Simulation summary

r2SCAN predicts that Ag2Cr2TiSe6 [P-31m] has a CBM effective mass of 1.80 m_0.
r2SCAN+rVV10 predicts that Cs4PrAc3S8 [R-3m] has a CBM effective mass of 0.61 m_0.
r2SCAN gives barium copper tin sulfide (BaCu2SnS4) [C2] a CBM effective mass of 0.35 m_0.
r2SCAN+U predicts that Yb2Mn2O7 [Fd-3m] has a CBM effective mass of 25.00 m_0.
r2SCAN+rVV10 predicts that C6H6CuN5 [Pmmn] has a CBM effective mass of 2.70 m_0.
r2SCAN gives Na2YIO6 [P21/c] a CBM effective mass of 0.75 m_0.
r2SCAN predicts that NdCuOTe [P4/nmm] has a CBM effective mass of 0.89 m_0.
r2SCAN gives CdZnS2 [P3m1] a CBM effective mass of 0.19 m_0.